Simulation summary

Q: What does RPBE give for a single W adatom on two layers of pseudomorphic W on Mo(110) (remark: the same calculation in r2SCAN+rVV10 missed its lab check on metal adatoms; the added element's arrangement is assumed)?
A: The adsorption energy from the free atom (negative if bound) is -6.344 eV.

Q: What does DFT-PBEsol give for a lone Cu adatom on Cu(100) capped with one pseudomorphic Co monolayer (remark: the same calculation in r2SCAN+rVV10 missed its lab check on metal adatoms; the added element's arrangement is assumed)?
A: The adsorption energy from the free atom (negative if bound) is -3.852 eV.

Q: What does r2SCAN+rVV10 give for Ir/W(211) (single adatom) (remark: this method missed its lab check on metal adatoms; the program warned about an electronic state; the slab's magnetism may be an artefact)?
A: The adsorption energy from the free atom (negative if bound) is -7.896 eV.

Q: What does RPBE give for a single molybdenum adatom on ruthenium (0001) subjected to 1.5% in-plane biaxial compression (remark: the same calculation in r2SCAN+rVV10 missed its lab check on metal adatoms)?
A: The adsorption energy from the free atom (negative if bound) is -4.698 eV.